Calculated properties

Task: estimate the r2SCAN+U result for MnNiLiO4 (Imma).
Answer: bulk modulus 139 GPa

Q: What does DFT (r2SCAN) give for LiNbWO6 (P-421m)?
A: The bulk modulus is 117 GPa.

Task: estimate the DFT (r2SCAN) result for TlCa3N (Pm-3m).
Answer: bulk modulus 53 GPa

Q: What does DFT (r2SCAN) give for monoclinic WGd2O6?
A: The bulk modulus is 125 GPa.

Task: estimate the DFT (r2SCAN) result for CaCo2O4 (Pnma).
Answer: bulk modulus 217 GPa

Q: What does DFT (r2SCAN) give for Ni3Pt4 (R3)?
A: The bulk modulus is 222 GPa.

Task: estimate the r2SCAN+rVV10 result for SmTlTe2 (R-3m).
Answer: bulk modulus 35 GPa

Task: estimate the r2SCAN+rVV10 result for Zr3Sc (Pm-3m).
Answer: bulk modulus 81 GPa